Simulation summary

Crystal & Case & Theory & Remark & Result \\
\hline
clean α-Al$_{2}$O$_{3}$(0001) & C atom (bonded to 3 H and Ga; C-Ga 1.98 Å) of intact adsorbed GaMe3, coverage 0.73 per nm² & r²SCAN+rVV10 & at best metastable, as a reacted form is lower & distance from C to its nearest bonded H neighbour 1.09 Å; longest C–H bond length 1.10 Å; height h above the top non-H atom of the adsorbate-free slab 2.5 Å \\
clean (110) surface of RuAl & C atom (bonded to 3 H and C; C-C 1.52 Å) of intact adsorbed GaEt3, coverage 1.00 per nm² & r²SCAN+rVV10 & partly dissociated, with a bond stretched by over 18%; at best metastable, as a reacted form is lower & distance from C to its nearest bonded H neighbour 1.09 Å; longest C–H bond length 1.13 Å; height h above the top non-H atom of the adsorbate-free slab 2.7 Å \\
amorphous SiO2 with 4.1 Si-CH3 per nm² & C atom (in C3H6O2; bonded to 2 H and 2 C) of reacted EtCOOH (turned into C4H9O2 (with CH3 from the slab, on Si)), coverage 0.69 per nm² & r²SCAN+rVV10 & one small patch, and a learned potential made the glass; other products may be lower & distance from C to its nearest bonded H neighbour 1.09 Å; longest C–H bond length 1.10 Å; smallest bond length d(C–C) 1.52 Å; maximum C–C bond length 1.53 Å; height h above the top non-H atom of the adsorbate-free slab 0.8 Å \\
OH-terminated m-HfO$_{2}$($\bar{1}$11) (terminal OH: 2.3 nm⁻², bridging OH: 2.3 nm⁻²) & C atom (in C2H6HfN; bonded to 3 H and N; one of 2 alike) of the adsorbed product of the step O-H* + (O)2Hf(NMe2)2* → (O)3Hf(NMe2)* + HNMe2 (earlier: Hf(NMe2)4 binds at O-H and loses NMe2 as HNMe2, then the grafted group loses NMe2 as HNMe2 to another O-H), coverage 0.76 per nm² & r²SCAN+rVV10 & the product may have lower forms & distance from C to its nearest bonded H neighbour 1.09 Å; longest C–H bond length 1.10 Å; interatomic distance between bonded C and N atoms 1.44 Å; height h above the top non-H atom of the adsorbate-free slab 3.6 Å \\
clean Mo(110) & C atom (bonded to 3 H and N; one of 9 alike) of intact adsorbed Ta(NMe2)5, coverage 0.89 per nm² & r²SCAN+rVV10 & partly dissociated, with a bond stretched by over 18%; at best metastable, as a reacted form is lower & distance from C to its nearest bonded H neighbour 1.08 Å; longest C–H bond length 1.11 Å; interatomic distance between bonded C and N atoms 1.46 Å; height h above the top non-H atom of the adsorbate-free slab 2.9 Å \\
Ru(0001) with a quarter monolayer of atomic oxygen adsorbed at hcp hollows in a (2×2) arrangement & C atom (bonded to 2 H and 2 C; one of 2 alike) of intact adsorbed BuSH, coverage 0.99 per nm² & r²SCAN+rVV10 & - & distance from C to its nearest bonded H neighbour 1.09 Å; longest C–H bond length 1.10 Å; smallest bond length d(C–C) 1.52 Å; maximum C–C bond length 1.53 Å; height h above the top non-H atom of the adsorbate-free slab 2.7 Å \\
Si(100)-(2×1):H with H–Si–Si–H dimers & C atom (in C2H6Al; bonded to 3 H and Al; one of 2 alike) of the adsorbed product of the step Si-H* + AlMe3 → Si-AlMe2* + CH4, coverage 0.85 per nm² & r²SCAN+rVV10 & the product may have lower forms & distance from C to its nearest bonded H neighbour 1.09 Å; longest C–H bond length 1.10 Å; interatomic distance between bonded C and Al atoms 1.95 Å; height h above the top non-H atom of the adsorbate-free slab 3.6 Å \\